Computed values

## C4H5NO4S [P-1, triclinic]
HSE06+D3(BJ) results
calculated band gap: 4.75 eV

## ordered Sc0.75In0.25N [C2/c, monoclinic], under biaxial strain of +3% in the (001) plane
mBJ results
calculated band gap: 1.78 eV

## SnZnCu2S4 [Pmc21, orthorhombic]
HSE12s results
calculated band gap: 0.99 eV

## Al6Ga2Fe [P-62m, hexagonal]
mBEEF results
calculated band gap: 0.00 eV